gaseous YCl2(OtBu)⁻, doublet, anion of: (tert-butoxo)dichloroyttrium by ωB97X-D3(BJ) → ZPE 3.462 eV
reaction EtCpH* → (EtCp)* + H* on Ni/Si-terminated NiSi(111) precovered with 1.9 (EtCp) per nm², 1.54 nm² cell, EtCpH: 1-ethylcyclopentadiene by rev-vdW-DF2 (remark: this method missed its lab check on clean surfaces' barriers; any barrier to entering the layer is left out) → transition-state energy referenced to the vapor-phase reactant -1.21 eV
gaseous ZnMe2(NMe3), name: dimethyl(trimethylamine)zinc by G0W0@ωB97X-D3(BJ)//ωB97X-D3(BJ) → electron binding energy of occupied level 1, numbered downward from the highest with degenerate levels taken together 8.7 eV
amorphous indium gallium zinc oxide with an atomic ratio of In:Ga:Zn = 1:3:2, In atom (bonded to 5 O at 2.04 to 2.18 Å), quenched, defect-free, sample ID 8 by DFT (r2SCAN) (remark: such values missed their lab check, which had only other elements; a learned potential made the glass) → C_Q (e²qQ/h) of ¹¹⁵In -119 MHz, quadrupole asymmetry parameter η 0.82
H-terminated Ge(110) except at the reaction site, reaction GeH3* + H* → GeH2* + H2(g) (elimination from an adsorbed fragment; the group's H leaves with the other site's H) at two bonded surface atoms (Ge-GeH3 and Ge-H), surface supercell of 1.36 nm² by rev-vdW-DF2//r2SCAN+rVV10 (remark: not checked against measurements) → activation energy 1.54 eV
oxidation of the Si–Ge bond in SiH3-GeH3 (a cluster model of SiGe) by aqueous H2O2 in the presence of HCl, one-step oxidation mechanism, with 3 additional explicit waters, etchant as a preformed complex at 1 M by B3LYP-D4/C-PCM (remark: this method missed its lab check; ωB97M-V's barriers for Ge and SiGe are far above those from measured etch rates) → rise in G at 25 °C evaluated between the same two points as the ωB97M-V barrier 122.8 kJ mol⁻¹
non-polar orthorhombic (Pbcn) Hf0.75Zr0.25O2 with Gd on 6.25% of the cation sites and compensating vacancies on 1.56% of the O sites, stress-free, one quasi-random Hf23Zr7Gd2O63 cell by HSE06 on r2SCAN+rVV10 geometries (remark: not checked against measurements) → energy relative to the polar orthorhombic Pca2_1 phase 43.7 meV per formula unit
Al/P co-doped tetragonal Hf0.5Zr0.5O2 (P42/nmc) with 3.12% Al and 3.12% P on the cation sites, fully relaxed Hf15Zr15AlPO64 supercell, one special quasi-random structure by DFT (r2SCAN) (remark: not checked against measurements; the tetragonal cell is distorted, and is tetragonal only on average) → short lattice constant of the pseudocubic cell 5.067 angstrom, intermediate edge length of the pseudocubic cell 5.067 angstrom, longest pseudocubic lattice parameter 5.216 angstrom